Simulation summary

Task: estimate the PBEsol result for Cu2 Ge1 Sb2 Sc2 Si1 [P4̄m2, tetragonal].
Answer: energy of formation -0.46 eV per atom